Q: What does G0W0 from r2SCAN + r2SCAN relaxation energies give for an interstitial silver atom (Agᵢ) in yttrium aluminum garnet (Y₃Al₅O₁₂) (remark: a lower state may be missing; less sure for a partly filled d or f shell; an unsure finite-size correction; the host's gap may be too narrow; not converged with the cell's size; not checked against measurements)?
A: The (3+/2+) level relative to the valence band maximum is 1.14 eV.

Task: estimate the PBE0-D3(BJ)//ωB97X-D3(BJ) result for the reactant complex of the gas-phase protolysis Cu(acac)2 + H2O2 → Cu(acac)(OOH) + Hacac (doublet; Hacac: acetylacetone (enol), acac: acetylacetonate) (remark: not checked against measurements).
Answer: enthalpy at 298 K with respect to the infinitely separated reactants -39.6 kJ mol⁻¹

Task: estimate the PBEsol on HSE06 geometries result for Os on Al's site in wurtzite AlN [P63mc] (charge +3, spin 1, about C3v symmetry, nucleus: N with 4 Al at 1.87 to 1.98 Å, 2.91 Å from the atom with the most spin).
Answer: ¹⁴N Fermi contact hyperfine constant -0.49 MHz, axial part b of the ¹⁴N hyperfine interaction (A∥ = a_iso + 2b) 0.04 MHz, ¹⁴N nuclear quadrupole coupling constant 0.68 MHz and atomic spin population (Voronoi partitioning) -0.005 electrons

Task: estimate the RPBE on rescaled r2SCAN geometries result for S trapped at a vacancy of Ni in Ni3Al [Pm-3m] (remark: not checked against measurements; run without spin, though r2SCAN would give the crystal moments).
Answer: log10 of the vacancy concentration per host atom required to trap 50% of the S at 100 °C -31.5, log10 of the vacancy concentration per host atom required to trap 50% of the S at 400 °C -18.4 and log10 of the vacancy concentration per host atom required to trap 50% of the S at 800 °C -12.3

Task: estimate the rev-vdW-DF2 result for chd adsorbed on Ru(0001) precovered with 1.3 hfac per nm² (1.59 nm² cell, chd: 1,3-cyclohexadiene, hfac: hexafluoroacetylacetonate) (remark: this method missed its lab check on clean surfaces).
Answer: adsorption energy ΔE_ads (exothermic negative) -2.75 eV

Q: What does HSE06 give for an interstitial carbon atom (Cᵢ) in diamond cubic elemental silicon (spin magnetic moments of 1 and 0 μB in charge states +1 and 0, respectively) (remark: such barriers missed their lab check, and real ones can be far lower)?
A: The classical thermal barrier for electron capture from the 1D configuration-coordinate model, starting charge state +1 is 1.25 eV, the activation barrier for capture of an electron at charge +1, Marcus model is 1.19 eV, the hole capture barrier Eb (classical, CCD, initial charge state q = 0) is 0.14 eV and the Marcus barrier for hole capture in charge state 0 is 0.11 eV.

Q: What does r2SCAN+rVV10 with HSE06 band edges give for substitutional gallium on the magnesium site (Ga_Mg) in MgSe₂Zn [P4̄m2] (ordered alloy, chemical potentials referenced to the elemental phases) (remark: not checked against measurements)?
A: The E_form (EF at midgap) is 1.45 eV and the thermodynamically stable charge state at EF = E_VBM + Eg/2 is 1 e.

Q: What does r2SCAN give for zinc diffusion by exchange with a vacancy in ruthenium monosilicide [Pm3̄m] (at a Si lattice site with a paired Si vacancy, rich limits bounded by the pure elements or by spontaneously forming vacancies, no competing compounds included) (remark: this method missed its lab check; may not be converged with the cell's size; diffusion in real samples may be far faster)?
A: The Q with thermal equilibrium vacancies (Ru-rich limit) is 2.28 eV and the Q with thermal equilibrium vacancies (Si-rich limit) is 2.55 eV.

Q: What does optB88-vdW//rev-vdW-DF2 give for CuCp adsorbed on Al/Cu-terminated η2-CuAl(001) (axes b < c < a) (remark: the same calculation in rev-vdW-DF2 missed its lab check)?
A: The E_f [reference phases: Cu(s), CH₄(g), H₂(g)] is 5.23 eV.

Q: What does PBEsol give for the band of the torsion of OH bonded to Si (one mode per cell) at the reacting site before the step Hf-O-H* + SiCl4 → Hf-O-SiCl3* + HCl (earlier: HfCl4 binds at O-H and loses Cl as HCl, then H2O replaces the grafted group's Cl with OH, releasing HCl (three times)) on hydroxylated (101) face of α-cristobalite SiO₂ with 4.9 OH nm⁻² present as single silanols (slab model with a cell area of 1.6 nm²) (remark: not checked against measurements; rough, from few k-points)?
A: The IIR per cell (in-plane, x + y) is 77 km/mol.

Task: estimate the PBE0-D4//rev-vdW-DF2 result for solid Ca(C14H23)2(thf) (C14H23 has SMILES CC(C)c1cc(C(C)C)c(C(C)C)[cH-]1) (molecular crystal, SG C2/c, 2 f.u./primitive cell, hypothetical packing modeled on the Sr analog) (remark: the same calculation in rev-vdW-DF2 missed its lab check on differences between like compounds; melting and decomposition are ignored; this method overstates metal-organics' vapor pressures, on average over tenfold).
Answer: log10 VP (Pa, 25 °C) -5.5, log10 VP (Pa, 200 °C) 3.5, log10 VP (Pa, 250 °C) 4.9, log10 VP (Pa, 300 °C) 6.1 and temperature at which the vapour pressure of the solid reaches 1 Torr 434 K

Q: What does HISS give for a near-interface O dangling-bond defect (O bonded to two Al) with additional H in a-Al₂O₃/monolayer WSe₂ (1.5 Å into the a-Al₂O₃ from interface 1) (remark: one site in one model; a lower structure may be missing; not checked against measurements)?
A: The Eb (>0 bound, free H atom reference) with EF at the VBM of ML WSe₂ is 5.10 eV, the binding energy (positive if bound) relative to a free H atom, Fermi level at mid-gap of monolayer WSe₂ is 4.19 eV and the Eb (>0 bound, free H atom reference) with EF at the CBM of ML WSe₂ is 3.28 eV.

Q: What does r2SCAN give for an O atom (bonded to 1 Ga and 3 Zn; 2.95 Å from the defect) at an O vacancy (charge +2; the missing O was bonded to 1 Ga and 2 Zn; nearest metals Zn at 2.4 Å, Ga at 2.4 Å, Zn at 3.0 Å, Zn at 3.2 Å and Zn at 3.5 Å) in amorphous Ga-Zn mixed oxide with a molar Ga-to-Zn ratio of 1:2 (remark: not checked against measurements; a learned potential made the glass; without the cell's charged background, about 0.2 eV higher per unit of positive charge; with the core hole its sign may differ)?
A: The initial-state chemical shift of the O 1s binding energy from its mean in the defect-free film is 0.75 eV and the O 1s BE shift (initial state only, same atom, defective minus pristine) is 0.75 eV.

Task: estimate the HSE06 result for a vacancy–silicon defect pair (v_O–Si_Hf) in zircon-type hafnium orthosilicate (charge +1, spin 1/2, about Cs symmetry, nucleus: O with 2 Si at 1.65 to 1.98 Å and 1 Hf at 2.25 Å, 3.98 Å from the atom with the most spin) (remark: this charge is never the stable one).
Answer: p-projected spin magnetization within the atom's PAW sphere 0.004 electrons

Task: estimate the r2SCAN on HSE06 geometries result for Ag on Si's site in 3C-SiC [F-43m] (3C polytype, charge -1, spin 1, about C3v symmetry).
Answer: total silver spin population 0.33 electrons, total carbon spin population 1.54 electrons and total silicon spin population 0.13 electrons

Q: What does r2SCAN+rVV10 give for the reaction Hf* + 4 F* + Sn(acac)2(g) → Hf vacancy + HfF3(acac)(g) + SnF(acac)(g) at a top Hf atom (originally bonded to 6 F) on HfF₄ surface with (1̄11) orientation (in-plane supercell area: 1.78 nm2) (remark: this method missed its lab check on which materials etch)?
A: The overall reaction energy per atom removed is 2.43 eV.

Q: What does binary-encounter-Bethe (BEB) theory on G0W0 levels//ωB97X-D3(BJ) give for gaseous Mg(EtCp) (name: (ethylcyclopentadienyl)magnesium) (remark: not checked against measurements)?
A: The electron ionization (EI) cross-section peak energy is 65 eV.

Task: estimate the RPBE//rev-vdW-DF2 result for the reaction Hf(CH3O)(MeCp)2(NH2)* + H* → Hf(MeCp)2(NH2)* + CH3OH* on Hf/N-terminated HfN(100) (remark: this method puts whole depositions too far uphill).
Answer: surface reaction energy ΔE, each adsorbate in its own cell 1.69 eV

Q: What does LC-ωPBE-D3(BJ)/SMD//B3LYP-D4 give for the aqueous cleavage of the Si-N bond of Si(NH2)(OH)2-NHSiH3 (a cluster model of silicon nitride) by OH⁻ with N(CH3)4⁺ (3 further explicit waters, etchant at 1 mol/L, its parts already together, associative path) (remark: this method missed its lab check)?
A: The ΔGRC relative to isolated reactants (T = 25 °C) is -8.9 kJ mol⁻¹, the first transition-state free energy with respect to infinitely separated reactants (silicon–oxygen bond formation and hydrogen transfer, 25 °C) is 43.2 kJ mol⁻¹, the Gibbs free energy at 25 °C of adduct intermediate Int1 referenced to the infinitely separated reactants is 14.7 kJ mol⁻¹, the relative Gibbs energy of TS2 (2 H transfers, 25 °C, separated reactants = 0) is 27.6 kJ mol⁻¹, the Gibbs free energy change from the separated reactants to the second intermediate, an adduct, at 25 °C is -10.8 kJ mol⁻¹ and the Gibbs free energy of the third transition state (Si–N cleavage with 2 H transfers) relative to the separated reactants at 25 °C is 51.0 kJ mol⁻¹.

Q: What does r2SCAN give for B-site Mn at the 30° P-core Shockley partial in boron monophosphide [F4̄3m] (Burgers vector 1/6⟨112⟩, line along ⟨110⟩, glide plane (111), core structure: glide set, with its core atoms paired along the line, one defect per 12.8 Å of line) (remark: this method missed its lab check in Si)?
A: The segregation energy from the bulk (charge state -1) to the dislocation core (charge state 0), Fermi level at mid-gap, sign chosen so that positive means attraction is 1.93 eV, the defect–dislocation binding energy for q = 0, positive for attraction is 1.78 eV and the defect–dislocation binding energy for q = -1, positive for attraction is 1.79 eV.

Q: What does r2SCAN on HSE06 geometries give for substitutional chromium on the titanium site (Cr_Ti) in rutile titania (net charge 0, spin quantum number 1, approx. C2 local symmetry)?
A: The total chromium spin population is 1.97 electrons, the total oxygen spin population is -0.09 electrons and the total titanium spin population is 0.11 electrons.

Task: estimate the HSE06-D3(BJ)//r2SCAN+rVV10 result for the reaction O-H* + InMe3 → O-InMe2* + CH4 (first ligand exchange) on hydroxylated monoclinic ZrO₂(001), with 7.5 bridging OH per nm² (computational cell spanning 1.07 nm^2) (remark: r2SCAN+rVV10 missed its lab check on barriers).
Answer: transition-state energy above the adsorbed reactants 0.60 eV, TS energy relative to isolated reactants -0.67 eV, Ea,rev (from adsorbed products) 1.71 eV and overall barrier height including desorption, max(Ej − Ei) over all states i and later states j 0.60 eV

Task: estimate the r2SCAN result for an In atom (bonded to 6 O; 2.95 Å from the defect) at an O vacancy holding one H (charge +1; as H on metal; the missing O was bonded to 4 In; nearest metals In at 1.9 Å, In at 2.1 Å, In at 2.4 Å, In at 2.6 Å and In at 3.3 Å) in amorphous In-Zn mixed oxide with a molar In-to-Zn ratio of 2:1 (remark: not checked against measurements; a learned potential made the glass; without the cell's charged background, about 0.2 eV higher per unit of positive charge; with the core hole its sign may differ).
Answer: initial-state chemical shift of the In 1s binding energy from its mean in the defect-free film 0.26 eV and In 1s BE shift (initial state only, same atom, defective minus pristine) 0.04 eV

Q: What does r2SCAN+rVV10 give for a single Au adatom at a close-packed step of Ni(100) (remark: this method missed its lab check on barriers)?
A: The energy barrier for adatom hops across the upper terrace is 0.592 eV, the step-edge diffusion barrier (hopping along the step's foot) is 0.287 eV, the activation energy for hopping down over the step edge, starting at the upper edge is 0.956 eV, the Ehrlich–Schwoebel barrier for hopping (step-descent saddle energy minus terrace saddle energy) is 0.368 eV, the descent saddle-point energy for the exchange mechanism, relative to the upper-edge adsorption site is 1.052 eV and the Schwoebel barrier for exchange at the step edge (descent saddle less terrace saddle) is 0.464 eV.